Simulation summary

orthorhombic Ba2Sr2GeTe2 (space group Fdd2, no. 43) was studied in r²SCAN+rVV10, where its enthalpy of formation equals -1.43 eV per atom.
Within DFT-r2SCAN, rhombohedral LiMgHf2B5 (space group R-3m, no. 166) is found to have an enthalpy of formation of -0.76 eV per atom.
Within r²SCANh, orthorhombic SrZn15S16 (space group Pmn21, no. 31) is found to have an enthalpy of formation of -1.08 eV per atom.
monoclinic Nb2O3(CO3)2 (space group C2/m, no. 12) was studied in DFT-r2SCAN, where its enthalpy of formation equals -2.17 eV per atom.
Within r²SCAN+rVV10, hexagonal LiCaH3 (space group P63/mmc, no. 194) is found to have an enthalpy of formation of -0.54 eV per atom.
Within r²SCAN+rVV10, monoclinic Ga4Al5Sb9 (space group C2, no. 5) is found to have an enthalpy of formation of -0.22 eV per atom.
Na2Zn7Sn2As8 (space group Pm) was studied in r²SCAN+rVV10, where its enthalpy of formation equals -0.28 eV per atom.
Within DFT-r2SCAN, rhombohedral Li23Zr12N23 (space group R3, no. 146) is found to have an enthalpy of formation of -1.28 eV per atom.
Within DFT-r2SCAN, orthorhombic dicobalt boride (space group Fddd, no. 70) is found to have an enthalpy of formation of -0.18 eV per atom.
Mg3Pd13Si2 (space group P4/mmm) was studied in DFT-PBEsol, where its enthalpy of formation equals -0.57 eV per atom.
cubic Cu2NiSi (space group F-43m, no. 216) was studied in DFT-r2SCAN, where its enthalpy of formation equals -0.17 eV per atom.
Cu6AgAu5 (space group C2/m) was studied in DFT-r2SCAN, where its enthalpy of formation equals -0.03 eV per atom.
Within r²SCANh, K6LaIrTa6O21 (space group R-3) is found to have an enthalpy of formation of -2.85 eV per atom.
tetragonal HfSn2O6 (space group P42/mnm, no. 136) was studied in DFT-HSE06, where its enthalpy of formation equals -2.30 eV per atom.
triclinic Be2V2O7 (space group P-1, no. 2) was studied in r²SCAN+rVV10, where its enthalpy of formation equals -2.62 eV per atom.
Within r²SCAN+rVV10, SrCdZn3Se5 (space group P213) is found to have an enthalpy of formation of -1.04 eV per atom.
TaW4Sb (space group I4/mmm) was studied in DFT-r2SCAN, where its enthalpy of formation equals 0.03 eV per atom.
Within rev-vdW-DF2, trigonal MoTeSe (space group P321, no. 150) is found to have an enthalpy of formation of -0.42 eV per atom.
Within DFT-PBEsol, orthorhombic Hf3Ti2Ta7Au3 (space group Cmmm, no. 65) is found to have an enthalpy of formation of -0.19 eV per atom.
triclinic Sr16Zr7PoO32 (space group P-1, no. 2) was studied in r²SCAN0, where its enthalpy of formation equals -3.27 eV per atom.
monoclinic CsY10Ni8Bi8Te4 (space group Pm, no. 6) was studied in r²SCAN+rVV10, where its enthalpy of formation equals -0.94 eV per atom.
tetragonal Hf14Ru20Ga11 (space group I4/m, no. 87) was studied in DFT-r2SCAN, where its enthalpy of formation equals -0.72 eV per atom.
monoclinic Ta6S (space group C2/c, no. 15) was studied in DFT-r2SCAN, where its enthalpy of formation equals -0.32 eV per atom.
Within r²SCANh, orthorhombic ordered CdTe0.75Se0.25 (space group Pmm2, no. 25) is found to have an enthalpy of formation of -0.65 eV per atom.